Computed values

Task: estimate the PBEsol result for tetragonal Sr2Pb2ZrSnTi2O12 [I4mm] (remark: doubtful).
Answer: mean electron effective mass 0.72 electron masses